Computed values

The C<sub>O</sub> defect in α-Al<sub>2</sub>O<sub>3</sub> in R-3c (charge +1, spin 1/2, about C1 symmetry, nucleus: Al with 5 O at 1.87 to 2.02 Å and 1 C at 1.94 Å, 1.94 Å from the atom with the most spin) was studied in r²SCAN on HSE06 geometries (remark: this charge is never the stable one; the isotropic part lacks core polarization), where its ²⁷Al isotropic hyperfine coupling constant equals -39.4 MHz and its ²⁷Al anisotropic hyperfine constant b (A∥ = a + 2b) equals 0.50 MHz.

Al on N's site in wurtzite AlN in P63mc (charge 0, spin 1, about C3v symmetry, nucleus: Al with 3 N at 1.86 to 1.87 Å and 1 Al at 2.32 Å, 2.32 Å from the atom with the most spin, mean of 3 alike) was studied in r²SCAN on HSE06 geometries (remark: the isotropic part lacks core polarization), where its ²⁷Al isotropic hyperfine coupling constant equals 116 MHz and its ²⁷Al anisotropic hyperfine constant b (A∥ = a + 2b) equals 13.9 MHz.